DFT results

According to r²SCAN, orthorhombic Zr3Ca5F22 [P2_12_12, No. 18] has a k²_max (thickness-shear mode) of 0.1 %, a largest effective transverse piezoelectric coefficient of a clamped film of 0.12 C/m² and a maximum piezoelectric energy-harvesting figure of merit (FOM) of 0.16 GPa.
At the r²SCAN level, wurtzite-derived MoZn3N4 shows a k²_max (thickness-shear mode) of 1.6 %, a largest effective transverse piezoelectric coefficient of a clamped film of 0.59 C/m² and a maximum piezoelectric energy-harvesting figure of merit (FOM) of 2.5 GPa.
According to r²SCAN, tetragonal BiInPd2Zr2 [I-42d, No. 122] has a k²_max (thickness-shear mode) of 0.0 %, a largest effective transverse piezoelectric coefficient of a clamped film of 0.04 C/m² and a maximum piezoelectric energy-harvesting figure of merit (FOM) of 0.01 GPa.
According to r²SCAN, hexagonal Al12CaO19 [P6_3mc, No. 186] has a k²_max (thickness-shear mode) of 1.4 %, a largest effective transverse piezoelectric coefficient of a clamped film of 0.59 C/m² and a maximum piezoelectric energy-harvesting figure of merit (FOM) of 2.5 GPa.
At the r²SCAN level, BaYMgNbO6 [P1] shows a k²_max (thickness-shear mode) of 3.1 %, a largest effective transverse piezoelectric coefficient of a clamped film of 0.86 C/m² and a maximum piezoelectric energy-harvesting figure of merit (FOM) of 3.4 GPa.
At the r²SCAN level, Pb2(BO3)Br [P321] shows a k²_max (thickness-shear mode) of 0.4 %, a largest effective transverse piezoelectric coefficient of a clamped film of 0.15 C/m² and a maximum piezoelectric energy-harvesting figure of merit (FOM) of 0.2 GPa.
At the r²SCAN level, C40 WSi2 shows a k²_max (thickness-shear mode) of 0.2 %, a largest effective transverse piezoelectric coefficient of a clamped film of 0.77 C/m² and a maximum piezoelectric energy-harvesting figure of merit (FOM) of 1.3 GPa.
At the r²SCAN+U and HSE06 level, Mn2FeNbO6 [R3] shows a k²_max (thickness-shear mode) of 17.7 %, a largest effective transverse piezoelectric coefficient of a clamped film of 1.75 C/m² and a maximum piezoelectric energy-harvesting figure of merit (FOM) of 11.3 GPa.
According to r²SCAN+rVV10 and r²SCAN, RbCu2TaTe4 [Ama2] has a k²_max (thickness-shear mode) of 1.1 %, a largest effective transverse piezoelectric coefficient of a clamped film of 0.12 C/m² and a maximum piezoelectric energy-harvesting figure of merit (FOM) of 0.16 GPa.
According to r²SCAN+rVV10 and r²SCAN, tetragonal Sn2CdMgP4 [I-4, No. 82] has a k²_max (thickness-shear mode) of 0.4 %, a largest effective transverse piezoelectric coefficient of a clamped film of 0.13 C/m² and a maximum piezoelectric energy-harvesting figure of merit (FOM) of 0.2 GPa.
At the r²SCAN+U+rVV10 and PBEsol+U level, monoclinic WV3Se8 [Cm, No. 8] shows a k²_max (thickness-shear mode) of 3.1 %, a largest effective transverse piezoelectric coefficient of a clamped film of 0.86 C/m² and a maximum piezoelectric energy-harvesting figure of merit (FOM) of 2.9 GPa.
At the r²SCAN level, tetragonal Pt4Ti2ZrSb4 [I-42m, No. 121] shows a k²_max (thickness-shear mode) of 0.4 %, a largest effective transverse piezoelectric coefficient of a clamped film of 0.23 C/m² and a maximum piezoelectric energy-harvesting figure of merit (FOM) of 0.28 GPa.
According to r²SCAN and PBEsol+U, Cu2FeSiSe4 [I-42m] has a k²_max (thickness-shear mode) of 0.2 %, a largest effective transverse piezoelectric coefficient of a clamped film of 0.11 C/m² and a maximum piezoelectric energy-harvesting figure of merit (FOM) of 0.1 GPa.
At the r²SCAN level, rhombohedral TlBe2BO3F2 [R32, No. 155] shows a k²_max (thickness-shear mode) of 0.0 %, a largest effective transverse piezoelectric coefficient of a clamped film of 0.06 C/m² and a maximum piezoelectric energy-harvesting figure of merit (FOM) of 0.04 GPa.
According to r²SCAN, monoclinic InGeF7 [P2_1, No. 4] has a k²_max (thickness-shear mode) of 2.0 %, a largest effective transverse piezoelectric coefficient of a clamped film of 0.31 C/m² and a maximum piezoelectric energy-harvesting figure of merit (FOM) of 1.2 GPa.
According to r²SCAN+rVV10 and r²SCAN, Ba2Ca2BiSbO [I4mm] has a k²_max (thickness-shear mode) of 0.1 %, a largest effective transverse piezoelectric coefficient of a clamped film of 0.10 C/m² and a maximum piezoelectric energy-harvesting figure of merit (FOM) of 0.05 GPa.
At the r²SCAN level, Bi2OS2 [Cmc21] shows a k²_max (thickness-shear mode) of 14.0 %, a largest effective transverse piezoelectric coefficient of a clamped film of 1.23 C/m² and a maximum piezoelectric energy-harvesting figure of merit (FOM) of 4.8 GPa.
According to r²SCAN, orthorhombic SnAg2BaS4 [I222, No. 23] has a k²_max (thickness-shear mode) of 0.3 %, a largest effective transverse piezoelectric coefficient of a clamped film of 0.11 C/m² and a maximum piezoelectric energy-harvesting figure of merit (FOM) of 0.1 GPa.
According to r²SCAN+rVV10 and r²SCAN, rhombohedral HgAsP [R3m, No. 160] has a k²_max (thickness-shear mode) of 0.2 %, a largest effective transverse piezoelectric coefficient of a clamped film of 0.12 C/m² and a maximum piezoelectric energy-harvesting figure of merit (FOM) of 0.1 GPa.
At the r²SCAN+U and HSE06 level, cubic Co4B6O13 [I-43m, No. 217] shows a k²_max (thickness-shear mode) of 0.2 %, a largest effective transverse piezoelectric coefficient of a clamped film of 0.13 C/m² and a maximum piezoelectric energy-harvesting figure of merit (FOM) of 0.3 GPa.
At the r²SCAN level, LiNdTi2O6 [Pmc21] shows a k²_max (thickness-shear mode) of 39.0 %, a largest effective transverse piezoelectric coefficient of a clamped film of 2.33 C/m² and a maximum piezoelectric energy-harvesting figure of merit (FOM) of 14.9 GPa.
According to r²SCAN, trigonal ordered Mg0.2Zn0.8S [P3m1, No. 156] has a k²_max (thickness-shear mode) of 1.4 %, a largest effective transverse piezoelectric coefficient of a clamped film of 0.27 C/m² and a maximum piezoelectric energy-harvesting figure of merit (FOM) of 1.0 GPa.
According to r²SCAN+rVV10 and r²SCAN, 3R-MoSe2 has a k²_max (thickness-shear mode) of 2.8 %, a largest effective transverse piezoelectric coefficient of a clamped film of 0.66 C/m² and a maximum piezoelectric energy-harvesting figure of merit (FOM) of 3.0 GPa.
At the r²SCAN+rVV10 and r²SCAN level, tetragonal Ba5OSe4 [I4, No. 79] shows a k²_max (thickness-shear mode) of 0.4 %, a largest effective transverse piezoelectric coefficient of a clamped film of 0.13 C/m² and a maximum piezoelectric energy-harvesting figure of merit (FOM) of 0.13 GPa.